Calculated properties

At the G0W0@ωB97X-D3(BJ)//ωB97X-D3(BJ) level, gaseous Ge(OH)(acac) (name: (acetylacetonato)(hydroxo)germanium) (remark: not checked against measurements) shows a binding energy of occupied level 17 (counted from the highest, with levels of like energy grouped) of 23.0 eV, a binding energy of occupied level 18 (counted from the highest, with levels of like energy grouped) of 24.2 eV, a binding energy of occupied level 19 (counted from the highest, with levels of like energy grouped) of 25.1 eV, a binding energy of occupied level 20 (counted from the highest, with levels of like energy grouped) of 29.7 eV and a binding energy of occupied level 21 (counted from the highest, with levels of like energy grouped) of 31.9 eV.

According to HSE06 on r²SCAN+rVV10 geometries, rock-salt Al<sub>0.75</sub>Sc<sub>0.25</sub>N co-doped with 4.17 at.% Ca and 4.17 at.% Si (cation basis) (fully relaxed, single Al<sub>32</sub>Sc<sub>12</sub>Si<sub>2</sub>Ca<sub>2</sub>N<sub>48</sub> SQS) (remark: the same calculation in r2SCAN+rVV10 missed its lab check) has an energy relative to the wurtzite phase of 208.9 meV per formula unit.

According to HSE06 + one-dimensional multiphonon theory, a gold dopant on an indium site in cubic indium oxide (6-fold O-coordinated In site, mean distance 2.18 Å, total magnetic moment 0 μB for q = +2 and 1 μB for q = +1) (remark: one charge is never the lowest (negative U); the carrier changes its orbital on the way; the host also self-traps holes; other routes probably dominate; the repulsion is overstated; such values missed their lab check badly, and real capture can be far faster) has a direct multiphonon capture cross-section at 300 K (hole capture at charge +1) of 1.4e-21 cm², a direct multiphonon capture cross-section at 150 K (hole capture at charge +1) of 3.2e-23 cm², a direct multiphonon capture cross-section at 450 K (hole capture at charge +1) of 7.4e-21 cm², a direct multiphonon capture coefficient at 300 K (hole capture at charge +1) of 7.1e-15 cm³/s and an activation energy of the capture cross-section near 300 K (hole capture at charge +1) of 0.12 eV.

According to HISS, a substitutional lithium impurity in diamond (carbon) (M<sub>tot</sub> = 3 μ_B at q = 0, M<sub>tot</sub> = 2 μ_B at q = -1) (remark: the spin is unsure; a lower electronic state was found; such values missed their lab check) has a relaxation energy (charge 0, from the geometry of charge -1) of 0.25 eV, a Huang Rhys factor (charge 0, from the geometry of charge -1) of 3.7, an effective phonon energy (charge 0, along the 0/-1 configuration coordinate) of 67 meV, a relaxation energy (charge -1, from the geometry of charge 0) of 0.32 eV, a Huang Rhys factor (charge -1, from the geometry of charge 0) of 5.1 and an effective phonon energy (charge -1, along the 0/-1 configuration coordinate) of 63 meV.

According to PBEsol on r²SCAN+rVV10 geometries, a shorted metal-ferroelectric-metal structure of Pca2_1 ZrO<sub>2</sub>(111) with Ru(0001) as top and bottom electrodes (6 cation planes thick, hcp Ru strained to fit the film, abrupt single-domain model, polarization counted from cubic fluorite, with 1/2 F added for each outermost cation at its top interface, polarized toward the top interface) (remark: not checked against measurements; the film became distorted at an interface; includes any change in the interface's reconstruction) has an energy change from the stoichiometric interface (relative to F2 at 0 K, uncorrected) of -3.39 eV per F added.

According to HSE06, silicon on the aluminum site near the interface of a-Al<sub>2</sub>O<sub>3</sub> on a-InGaZn<sub>4</sub>O<sub>7</sub> (site in the amorphous Al<sub>2</sub>O<sub>3</sub> film, 0.5 Å off interface 1, CN = 5 (O)) (remark: one site in one model; shallow levels aren't counted) has a stable charge across the gap of amorphous InGaZn4O7 of 1 e.

At the r²SCAN+rVV10 level, one H2 molecule in amorphous Y2O3 (at one cell's bottleneck, in a ring of 4 Y and 4 O atoms, centred 1.95 Å from the nearest atom of the undisturbed glass, closest contact H to O 1.77 Å, at the transition state) (remark: a learned potential made the glass; for the intact gas, which may also react with the glass) shows a Bader charge of the molecule of -0.06 e, a bond length in the molecule of 0.762 Å, a largest displacement of an atom of the glass of 0.20 Å and a strain energy of the glass of 0.16 eV.

At the RPBE//rev-vdW-DF2 level, the elementary step Si<sub>3</sub>H<sub>8</sub>* → SiH<sub>3</sub>SiHSiH<sub>3</sub>* + H* on the Si-terminated (210) surface of HfSi (cell with b < c < a) (remark: the barrier may be too low, as DFT didn't follow the whole path) shows an energy of the transition state relative to the gas-phase reactant of -0.41 eV.

According to r²SCAN with HSE06 band edges, Te on Ge's site in GeSi3 (P-4m2) (an ordered alloy, in the growth that favours it most, with chemical potentials relative to the elements of -0.21 eV for Te and 0 eV for Ge) (remark: the defect may not keep this charge in a larger cell; not checked against measurements) has a formation energy with Fermi level at valence band top (charge -1) of 3.91 eV.

According to a mean-field microkinetic model on RPBE//rev-vdW-DF2 (worse than guessing on published processes), thermal atomic layer deposition of MoSi<sub>2</sub> from MoF<sub>6</sub> followed by SiH<sub>3</sub>Cl on the Si-terminated (112) surface of tetragonal MoSi<sub>2</sub> (doses: 10 Pa for 2 s then 100 Pa for 10 s, with 5 s purges) (remark: this model missed its lab check; some by-products' volatility is assumed; saturation is unsure, as dense layers rebuild the surface; no growth of MoSi2; that may be false, as this functional puts deposition too far uphill) has a net Mo growth per cycle (400 °C) of 0.00 atoms/nm² and a net Si growth per cycle (400 °C) of -0.061 atoms/nm².

According to r2SCAN, interstitial O near the interface of SiO2 on Si(110) (1.2 Å into the Si from interface 2, bonded to 2 Si at charge 0, bonded to 2 Si at charge -2, Fermi level at the VBM of Si, against O2 molecules) (remark: one site in one model; its rebonding leaves an atom further out short of a bond; not checked against measurements) has a formation energy (charge -2) of 0.59 eV.

According to r2SCAN, a Ga atom (bonded to 4 O; 2.78 Å from the defect) at interstitial H (charge -1; as a hydroxyl; nearest metals Zn at 2.3 Å, Zn at 2.4 Å, In at 2.5 Å, Zn at 2.7 Å and Ga at 2.8 Å) in amorphous In-Ga-Zn oxide (In:Ga:Zn = 5:1:3) (remark: not checked against measurements; a learned potential made the glass; the structure isn't a minimum in HSE06; it may ionize in a larger cell; metals trap two of the electrons, and in HSE06 such forms are almost never as stable as charge +1; includes a lasting rearrangement of the glass; without the cell's charged background, about 0.2 eV higher per unit of positive charge; with the core hole its sign may differ) has an initial-state Ga 1s binding-energy shift (relative to its element's mean in the defect-free film) of 0.03 eV and an initial-state Ga 1s binding-energy shift (relative to the same atom without the defect) of -0.14 eV.